DFT results

CaGa2B2O7 (space group R32) (external pressure of 2 GPa) was studied in GGA-PBEsol (remark: without LO-TO splitting), where its maximum zone-center phonon frequency (no LO-TO splitting) equals 1271 cm^-1. Within optPBE-vdW, intermetallic Mg2LuAg (space group F-43m) (remark: without LO-TO splitting) is found to have a maximum zone-center phonon frequency (no LO-TO splitting) of 241 cm^-1.